Computed values

| compound | symmetry | system | functional | remark | result |
|---|---|---|---|---|---|
| NbSi2C3 | P3m1, no. 156 | - | GGA-PBEsol | - | density of states N(E) averaged over approximately EF ± 0.4 eV 0.233 states/eV per atom |
| PdCrO4 | Cmmm | spins 120° spiral | AM05 | - | density of states N(E) averaged over approximately EF ± 0.4 eV 0.451 states/eV per atom; maximum local spin moment 1.177 μ_B |
| VCrB2 | C2/m, no. 12 | - | GGA-PBEsol | - | density of states N(E) averaged over approximately EF ± 0.4 eV 0.560 states/eV per atom |
| Ag3GeS4 | Pmn2_1, no. 31 | - | GGA-PBEsol | - | density of states N(E) averaged over approximately EF ± 0.4 eV 0.558 states/eV per atom |
| Mo2CrRuN4 | P3m1, no. 156 | ordered P3m1 structure with 4% unlike-atom pairs | HSE | - | density of states N(E) averaged over approximately EF ± 0.4 eV 0.391 states/eV per atom |
| HfZr2Pd4As4 | Pm, no. 6 | - | GGA-PBEsol | doubtful: the average over energy may be far from the value at the Fermi level itself, and can even change the other way | density of states N(E) averaged over approximately EF ± 0.4 eV 0.251 states/eV per atom |
| Li3MgV2Pd18 | I4mm, no. 107 | - | GGA-PBEsol | - | density of states N(E) averaged over approximately EF ± 0.4 eV 0.942 states/eV per atom; maximum local spin moment 0.363 μ_B |
| TaIr3 | Pmmn, no. 59 | - | GGA-PBEsol | - | density of states N(E) averaged over approximately EF ± 0.4 eV 0.606 states/eV per atom; Hill shear modulus 198.4 GPa; E_VRH 500.6 GPa; highest zone-center phonon frequency of the computed cell 197.9 cm-1; Poisson's ratio νH in the Hill approximation 0.262; polycrystalline longitudinal sound velocity 5.360 km/s |
| La4GePTe2 | P2/m, no. 10 | - | SOGGA | - | density of states N(E) averaged over approximately EF ± 0.4 eV 0.354 states/eV per atom |
| Ca5CrSe6 | C2/m, no. 12 | - | GGA-PBEsol | - | density of states N(E) averaged over approximately EF ± 0.4 eV 0.226 states/eV per atom; spin polarization around the Fermi energy 97.12 %; maximum local spin moment 3.394 μ_B |
| Li2Sn3SiTe6 | C2/m, no. 12 | - | vdW-DF-cx | - | density of states N(E) averaged over approximately EF ± 0.4 eV 0.374 states/eV per atom |
| Pd7Ni2Sn2Sb | P-3m1, no. 164 | - | GGA-PBEsol | - | density of states N(E) averaged over approximately EF ± 0.4 eV 0.540 states/eV per atom |
| WCo4NiSi9 | R3m, no. 160 | [1-100] axis strained uniaxially by -3.6% | r2SCAN+rVV10 | - | density of states N(E) averaged over approximately EF ± 0.4 eV 0.320 states/eV per atom |
| Ni4Au3 | I4/mmm, no. 139 | spin polarization neglected | r2SCAN-L | - | density of states N(E) averaged over approximately EF ± 0.4 eV 1.442 states/eV per atom |
| Mo4Rh8Co3Ni | Cm | +2% biaxial strain in the (010) plane, other dimensions held | r²SCAN | - | density of states N(E) averaged over approximately EF ± 0.4 eV 0.736 states/eV per atom; spin polarization around the Fermi energy -2.07 %; maximum local spin moment 1.772 μ_B |
| TaNbNi2Si2 | Pmn2_1, no. 31 | under 4 GPa pressure | GGA-PBEsol | - | density of states N(E) averaged over approximately EF ± 0.4 eV 0.576 states/eV per atom |